Simulation summary

| compound | system | method | remark | Hf 4f7/2 binding energy shift relative to the substrate peak [eV] |
|---|---|---|---|---|
| amorphous HfO2 surface at a coverage of 6.7 OH per nm² | Hf atom (in C4H13HfN2O; bonded to 2 N and O, and to 2 O of the surface) of the adsorbed product of the step O-Hf(NMe2)3* + H2O → O-Hf(NMe2)2(OH)* + HNMe2 (earlier: Hf(NMe2)4 binds at O-H and loses NMe2 as HNMe2), surface concentration Γ = 0.84 nm⁻² | HSE06 ΔSCF on r2SCAN+rVV10 geometries | its lab check passed, but had no case like this; one small patch, and a learned potential made the glass; the product may have lower forms; less sure for a transition metal in a compound | -0.20 |